Computed values

AlGaIn2Sb2As2 (space group Cm), SL with (m, n) = (4, 4) | r2SCAN | average nearest-neighbor distance around Sb (CN = 4): 2.725 Å | average nearest-neighbor distance around As (CN = 4): 2.588 Å
SnMgSbAs (space group Cc) | HSE06 | average nearest-neighbor distance around Sb (CN = 4): 2.814 Å